With MACE-MPA-0 (machine-learned potential), we obtain for TiWCo5IrAl4 in Pmmm (remark: without LO-TO splitting) an ω_max(Γ) of 341 cm-1.
With r2SCAN+D3(BJ), we obtain for WTiSSe3 in C2/m a lattice parameter a of 26.15 Å, a lattice constant b of 3.318 Å, a lattice constant c of 5.836 Å, a density of 6.722 g/cm3, an avg. NN distance r_NN of 2.485 Å and a lattice parameter β (conventional cell) of 102.3 degrees.
Calculations on Sc2SO5 in P1 (at 5 GPa) with DFT (LDA) yield a calculated direct gap E_g,dir of 3.490 eV.
With DFT-PBEsol, we obtain for CaCu2Se2 in P-3m1 a V/N of 19.0 Å3/atom.
With DFT-r2SCAN, we obtain for NbW3Se7Te in P3m1 (+3% strain applied along the [1-100] axis) a density of states within about 0.4 eV of the Fermi energy of 0.236 states/eV per atom.
With DFT-HSE06, we obtain for MgMnTeO6 in P312 (P = 4 GPa) (remark: not the ground state) a net magnetization of 0.33 Bohr magnetons per atom.
Calculations on Ca2Hf2S3O3 in Fmm2 (on the lattice of Ca2Ti2S3O3) with DFT-r2SCAN (remark: doubtful) yield a harmonic average of the effective mass of holes over crystal directions of 2.532 m0.
Calculations on CsAlAsH in P3m1 (biaxial ε_∥ = +0.8%, (0001) plane) with DFT-PBEsol yield a CBM effective mass of 0.17 m0.